1. Zr2CdAl in P4/mmm, (211) surface plane: r²SCAN surface energy 1.7 J/m²
2. MgTi11B24 in R-3m, (01-12) surface plane: r²SCAN surface energy 3.7 J/m²
3. W2MnB2 in P4/mbm, (110) surface plane: r²SCAN surface energy 3.6 J/m²
4. In2TeS4 in P42/mcm, (112) surface plane: r²SCAN surface energy 0.4 J/m²
5. LaAgSi2 in Cmcm, (150) surface plane: r²SCAN surface energy 1.0 J/m²
6. chalcopyrite CuInSe2 in I-42d, (111) surface plane: r²SCAN+rVV10 surface energy 0.7 J/m²
7. Nd2CuIn3 in P3m1, (10-12) surface plane: r²SCAN surface energy 1.0 J/m²
8. Sr3Al2O6 in R32, (10-11) surface plane: r²SCAN surface energy 1.0 J/m²